DFT results

pentatungsten trisilicide (I4/mcm, No. 140), (110) face by DFT-r2SCAN => work function 4.80 eV
AlCu (P213, No. 198), (110) face by DFT-PBEsol => work function 4.41 eV
NiCo4 (I4/m, No. 87), (231) face by DFT-r2SCAN => work function 4.64 eV
PtHf3C2 (Cmcm, No. 63), (021) face by DFT-r2SCAN => work function 3.76 eV
PrNiGe3 (Cmmm), (131) surface, no spin by DFT-r2SCAN => work function 3.86 eV
V3Ti2N5 (C2/m, No. 12), (010) face by DFT-r2SCAN => work function 3.10 eV
V6Cu2O15 (C2/m, No. 12), (201) face by DFT-r2SCAN => work function 5.17 eV
AlMn3 (Pm-3m, No. 221), (110) face by DFT-r2SCAN => work function 4.07 eV
V2NbCaN5 (Cmcm, No. 63), (130) face by DFT-r2SCAN => work function 3.37 eV
Ni3AlSi2 (P6/mmm), (11-21) surface, no spin by DFT-r2SCAN => work function 4.77 eV
Mn5Ge3 (P63/mcm, No. 193), (0001) face by DFT-r2SCAN => work function 3.99 eV
CaMgAg2Bi2 (P21/m), (201) surface by r2SCAN+rVV10 => work function 3.59 eV
full-Heusler Co2ScGe, (331) face by DFT-r2SCAN => work function 3.57 eV
Fe3B4 (Immm), (121) surface by DFT-r2SCAN => work function 4.89 eV
RuFeY2 (I4/mmm, No. 139), (111) face by DFT-r2SCAN => work function 2.82 eV
Fe3Rh4 (R-3), (3-2-12) surface by DFT-r2SCAN => work function 4.74 eV
Mn2NdSi2 (I4/mmm, No. 139), (103) face by DFT-r2SCAN => work function 3.74 eV
Ru2FeB (P63/mmc, No. 194), (10-10) face by DFT-r2SCAN => work function 4.64 eV
Al2Mo3C (P4132, No. 213), (310) face by DFT-r2SCAN => work function 4.36 eV
ordered Ba0.5Ca0.5B2C2 (P2/c, No. 13), (100) face by DFT-r2SCAN => work function 2.37 eV
MnMo (Fd-3m, No. 227), (331) face by DFT-r2SCAN => work function 3.75 eV
Mo2V2C3 (C2/m, No. 12), (101) face by DFT-r2SCAN => work function 4.27 eV
AlMnSi (Pnma, No. 62), (210) face, spin-unpolarized by DFT-r2SCAN => work function 4.32 eV
PtNi2CoFe2 (P4/mmm, No. 123), (102) face by DFT-r2SCAN => work function 4.72 eV
NiAs-type SnIr (P63/mmc, No. 194), (11-20) face by DFT-r2SCAN => work function 4.71 eV
Co2TaZr (P21/m, No. 11), (100) face, spin-unpolarized by DFT-PBEsol => work function 4.28 eV
BaMnSb2 (I4/mmm), (001) surface by DFT-r2SCAN => work function 4.65 eV
RuMnCa2O6 (P21/c, No. 14), (11-2) face by DFT-r2SCAN => work function 5.03 eV
KSiB3 (R-3m, No. 166), (0001) face by DFT-r2SCAN => work function 2.23 eV
B20 CoSi (P213), (110) surface, no spin by DFT-PBEsol => work function 5.04 eV; vs experiment: CoSi (P213): work function 4.87 eV (polycrystal)
Ni2CoV3Si3 (P21/c, No. 14), (20-1) face by DFT-r2SCAN => work function 4.64 eV
tricobalt carbide (Pnma, No. 62), (110) face by DFT-r2SCAN => work function 4.70 eV